Calculated properties

With HSE, we obtain for NaZn₂GaCl₆ (space group C2/c, No. 15) a calculated smallest valence-to-conduction band separation at the same k-point of 4.32 eV and a calculated Eg (with SOC) of 4.32 eV.

Calculations on RbGeI₂Br (space group Cm, No. 8) with HSE yield a calculated smallest valence-to-conduction band separation at the same k-point of 0.96 eV, a calculated Eg (with SOC) of 0.87 eV and a calculated smallest direct gap including spin–orbit coupling (SOC) of 0.87 eV.